{"formula": "zircon-type HfSiO₄", "case": "arsenic replacing oxygen", "xc": "HSE06", "dNN(As–Si) at q = 0 [Å]": 2.10, "As dopant offset from the lattice site at q = 0 [Å]": 0.29, "dNN(As–Si) at q = -1 [Å]": 2.06, "As dopant offset from the lattice site at q = -1 [Å]": 0.67}
{"formula": "ordered Ge₀.₂₅Si₀.₇₅", "sg": "P4̄m2", "case": "arsenic interstitial, an ordered alloy", "xc": "r²SCAN", "dNN(As–Si) at q = +1 [Å]": 2.32, "dNN(As–Si) at q = 0 [Å]": 2.25, "dNN(As–Si) at q = -1 [Å]": 2.25}
{"formula": "β-Si₃N₄", "case": "arsenic replacing nitrogen, on the 6h site with 3 Si neighbours at a mean 1.74 Å", "xc": "DD-RSH-CAM", "remark": "this charge state isn't settled", "dNN(As–Si) at q = 0 [Å]": 2.15, "As dopant offset from the lattice site at q = 0 [Å]": 0.89, "dNN(As–Si) at q = -2 [Å]": 2.20, "As dopant offset from the lattice site at q = -2 [Å]": 0.90, "dNN(As–Si) at q = -4 [Å]": 2.37, "As dopant offset from the lattice site at q = -4 [Å]": 2.04}